Calculated properties

According to PBE+D3(BJ), wurtzite cadmium monosulfide has a lowest optical phonon at the zone centre (negative if imaginary) of 36.57 cm⁻¹.
According to PET-OMat-S (machine-learned potential), Mo2VTaP4 (space group Pmm2) has a lowest optical phonon at the zone centre (negative if imaginary) of 83.86 cm⁻¹.
At the DFT-LDA level, Cd3ZnTe4 (space group P-43m) (-2.4% uniaxial strain parallel to [110]) shows a lowest optical phonon at the zone centre (negative if imaginary) of 32.95 cm⁻¹.
At the PET-OMat-S (machine-learned potential) level, VCuNi (space group Imm2) shows a lowest optical phonon at the zone centre (negative if imaginary) of 162.3 cm⁻¹.
According to MACE-MPA-0 (machine-learned potential), YZrFe2Co2 (space group Imm2) has a lowest optical phonon at the zone centre (negative if imaginary) of 115.6 cm⁻¹.
According to GGA-PBE, cubic Laves phase yttrium dialuminide ((001) biaxial strain, ε = +1%) has a lowest optical phonon at the zone centre (negative if imaginary) of 150.6 cm⁻¹.
At the SevenNet-0 (machine-learned potential) level, lutetium(III) fluoride (space group P-3m1) (-1.2% uniaxial strain parallel to [0001]) shows a lowest optical phonon at the zone centre (negative if imaginary) of 123.8 cm⁻¹.
According to Stillinger-Weber (force field), wurtzite GaN (space group P63mc) (+2.4% uniaxial strain along [1-100], other dimensions held) has a lowest optical phonon at the zone centre (negative if imaginary) of 170.7 cm⁻¹.
According to GGA-PBEsol, silicon(IV) oxide (space group Pna21) (-0.8% uniaxial strain parallel to [001]) has a lowest optical phonon at the zone centre (negative if imaginary) of 99.91 cm⁻¹.
According to GGA-PBEsol, Sc3Ga2N5 (space group Immm) has a lowest optical phonon at the zone centre (negative if imaginary) of 17.16 cm⁻¹.
At the vdW-DF-cx level, InGaBi2 (space group R-3m) shows a lowest optical phonon at the zone centre (negative if imaginary) of 48.81 cm⁻¹.
According to GGA-PBEsol, HfTi2CN2 (space group I4/mmm) has a lowest optical phonon at the zone centre (negative if imaginary) of 188.4 cm⁻¹.